Formula  Case  Method  Remark  Result
monoclinic HfO2(010) between W(110) electrodes  O atom (bonded to 4 Hf at 2.10 to 2.35 Å; 3.9 Å into the monoclinic HfO2(010) from the electrode's outer plane) in a stack  r2SCAN ΔSCF  atoms' shifts narrowly missed their lab check; one small model of the interface; the shift's zero is unsure by a few tenths of an eV  O 1s core-level shift with respect to the mean binding energy 3–5.5 Å from the metal in m-HfO2(010) 0.26 eV
the reaction 2 Ni(CO)4(g) + SiH4(g) → Ni2Si(s) + 8 CO(g) + 2 H2(g)  -  ωB97M(2) with measured sublimation enthalpies and rev-vdW-DF2's formation energy of the solid  the same calculation in ωB97M-V missed its lab check  ΔH_298K for the reaction 6.21 eV
lone Ru adatom at an A step (square microfacet) of Ru(0001), with Ag at every third step-edge site  -  transition-state theory on PBEsol  the same calculation in r2SCAN+rVV10 missed its lab check on barriers; the adatom is metastable, as it's lower once it enters or rearranges the surface; the added element's arrangement is assumed  rate constant k(25 °C) per path for hops along the step's lower edge 1.1e-16 s⁻¹; rate constant k(100 °C) per path for hops along the step's lower edge 6.3e-11 s⁻¹; rate constant k(250 °C) per path for hops along the step's lower edge 0.00024 s⁻¹; rate constant k(400 °C) per path for hops along the step's lower edge 1.0 s⁻¹
(100)-oriented Si0.5Ge0.5 (2×1 reconstruction, starting termination of one H per dimer atom, subsequent HF uptake of 2.4 nm⁻²)  recoil ejection of SiF3 from the surface, surface-normal impulse toward the vacuum on all of SiF3, linked to the slab by 1 Si–Ge bond, its Si located 1.01 Å below the uppermost atom, 1.22 nm² cell at 0 K  r2SCAN+rVV10 on r2SCAN geometries  not checked against measurements  unrelaxed removal energy of neutral SiF3 (all atoms fixed) 3.12 eV